Simulation summary

Compound	Symmetry	Case	Functional	Remark	Result
silver bismuth selenide Ag₃BiSe₄	I-42m	(001)-plane biaxial strain: +2.4%	r²SCAN	-	lattice parameter a 6.250 Å; lattice parameter c 11.65 Å; mass density 6.190 g cm⁻³; mean nearest-neighbour (NN) spacing 2.632 Å; smallest first-neighbour distance of selenium 2.616 Å; longest Se bond length in the first coordination shell 2.720 Å
intermetallic RhCo₃Ag₃Pt	P-4m2	-	GGA-PBEsol	-	formation energy 0.29 eV per atom
Cs4CrSe4	I-42m	-	MGGAC	-	largest on-site spin moment 2.240 μ_B
cerium bismuth telluride CeBiTe	P4/nmm	(100)-plane biaxial strain: -4.5%	BEEF-vdW	-	magnetic moment per atom 0.26 μB/atom
Ga₂TeSe₄	I4/m	uniaxial strain ε = +1% along [001]	CAM-B3LYP	-	calculated E_g^dir 5.020 eV; ΔE vs. the undeformed cell 0.537 meV atom⁻¹; σ_uniaxial (tensile > 0) 0.735 GPa
scandium manganese arsenide Sc₆MnAs₂	P-62m	-	PET-OMat-S (machine-learned potential)	-	C44 57.10 GPa; Voigt-Reuss-Hill Poisson ratio ν_VRH 0.255; longitudinal sound velocity v_l (polycrystalline) 5.385 km s⁻¹; transverse elastic wave velocity in the polycrystal 3.088 km s⁻¹; Debye temperature from elastic constants 375.9 K
intermetallic Ni₂Al₃	I4/mmm	-	TM	-	volume 12.4 Å^3/atom
stannite-type Cu₂CoSnS₄	-	-	LDA	not the ground state; doubtful: it includes the strain energy of another functional's geometry	formation energy -0.43 eV per atom